Calculated properties

We ran r2SCAN+rVV10 on C6H8CuIN2 (P21/c) and found that its number of electrons in occupied 2p states per N atom is 3.5, its VBM-referenced center of mass of the occupied N 2p partial DOS is -6.31 eV, its number of electrons in occupied 1s states per H atom is 0.6, its VBM-referenced center of mass of the occupied H 1s partial DOS is -7.18 eV, its number of electrons in occupied 3d states per Cu atom is 9.8 and its VBM-referenced center of mass of the occupied Cu 3d partial DOS is -1.01 eV.
When Y2Ta2GeSi (P4mm) is calculated with r²SCAN, the rigidity modulus is 62.4 GPa, the Young's modulus of elasticity is 158 GPa, the Poisson ratio is 0.27, the ρ is 8.48 g cm⁻³, the K is 112 GPa and the A^U is 1.9.
When the tantalum molybdenum oxide TaMo2O8 (Cm) is calculated with r2SCAN+U shifted to the HSE06 gap, the calculated E_onset − Eg is 0.23 eV, the photon energy at which the direct absorption coefficient reaches 10 μm⁻¹ is 2.38 eV, the linear absorption coefficient (direct transitions, 589 nm) is 0.90 per μm and the ideal solar cell efficiency for a 0.5 μm thick absorber with direct absorption only is 17.5 %.
When AuAsO4 (C2/c) is calculated with r²SCAN, the B/G ratio is 1.81, the vl is 2.85 km/s, the shear-wave speed cs is 1.61 km/s, the mean acoustic wave velocity is 1.79 km/s, the Debye temperature (ΘD) is 214 K and the lower limit of lattice thermal conductivity is 0.55 W/mK.